DFT results

crystal	space group	method	result
BaCu6P4	I4/mmm	DFT (r2SCAN)	imaginary part of the interband dielectric function at 3 eV 2.8; imaginary part of the interband dielectric function at 5 eV 9.5
Sc3Pd2In	P4/mmm	DFT (r2SCAN)	single-crystal elastic constant C11 147 GPa; single-crystal elastic constant C12 72.1 GPa; single-crystal elastic constant C13 80.6 GPa; single-crystal elastic constant C33 124 GPa; single-crystal elastic constant C44 49.7 GPa; single-crystal elastic constant C66 42.3 GPa
O7P2VZn	P-1	r2SCAN+U	bulk modulus 129 GPa
Rb5AgBi2	P63/mmc	hybrid DFT (HSE06)	calculated band gap 0.50 eV
ZnSnO2	C2/m	hybrid DFT (HSE06)	calculated band gap 2.40 eV
LiO6RhSr3	R-3c	DFT (r2SCAN)	atomic volume 13.4 Å³ per atom
CNb6P2	P21/c	DFT (r2SCAN)	imaginary part of the interband dielectric function at 3 eV 18; imaginary part of the interband dielectric function at 5 eV 12
cubic Laves phase Ir2Np	-	DFT (r2SCAN)	absolute value of the spin moment μS at the Np site (SOC included) 3.32 Bohr magnetons; absolute value of the spin moment μS at the Ir site (SOC included) 0.21 Bohr magnetons; total spin moment M_spin with spin–orbit coupling (SOC) 3.26 μB per formula unit